Calculated properties

We ran r2SCAN+rVV10 on Ag<sub>2</sub>BaSSe<sub>3</sub>Si (No. 8) and found that its linear pressure coefficient of E<sub>g</sub> is -17.0 meV/GPa, its calculated slope of E<sub>g</sub> versus the natural logarithm of volume is 0.79 eV, its calculated direct band gap deformation potential ∂E<sub>g</sub>,dir/∂ln V is 3.13 eV and its B is 46.7 GPa.